First-principles data

| formula | symmetry | case | method | remark | result |
|---|---|---|---|---|---|
| FeAl | Pnma | - | DFT (PBEsol) | - | magnetization M 0.9 μ_B/atom |
| C10H16N4O4 | P2_1/c, #14 | at 1 GPa | HSE06+D3(BJ) | - | calculated E_g 4.8 eV |
| Hf4FeIr3 | I4/mmm, #139 | - | WC | - | magnetization M 0.2 μ_B/atom |
| LaFAt2 | R3m, #160 | - | r2SCAN+D3(BJ) | - | bulk modulus B_0 27 GPa |
| Ag5CoAl4 | P4/mmm, #123 | on the lattice of Ir5CoAl4 | r2SCAN meta-GGA | doubtful: the cell isn't fully relaxed | magnetization M 0.2 μ_B/atom |
| Y2CAt2 | P-3m1, #164 | - | rev-vdW-DF2 | - | E_form -1.0 eV per atom |
| TaCoNiTi | F-43m | - | DFT-LDA | doubtful | E_form -0.3 eV per atom |
| CsGeI2Br | Pmmm, #47 | - | optB88-vdW | without LO-TO splitting | highest phonon wavenumber at q = 0 (without LO–TO splitting) 133 cm-1 |